First-principles data

Compound & Symmetry & Case & Theory & Calculated smallest direct gap [eV] \\
\hline
Al3In3N8Sc2 & Cmm2, No. 35 & under +0.75% shear between [100] and [001] & LDA & 1.877 \\
PbSiN2 & P3m1 & +1% biaxial strain in the (0001) plane & r2SCAN+rVV10 & 1.710 \\